DFT results

r²SCAN+rVV10 gives NaCl-type tin monotelluride an a of 6.330 Å. When it is measured, a = 6.303 Å (rock salt, 300 K).
OFR2 gives Heusler MnRu₂Ge an a of 5.937 Å. Measurements on it find a = 5.985 Å (L21, 298 K).
optB88-vdW predicts that Be2C (Fm-3m) has an a of 4.323 Å. In experiments on it, a = 4.33 Å (CaF2 type).
revPBE+D3 predicts that zinc-blende ZnS (F4̄3m, no. 216) has an a of 5.352 Å. In experiments on ZnS (F-43m), a = 5.409 Å (sphalerite, 298 K).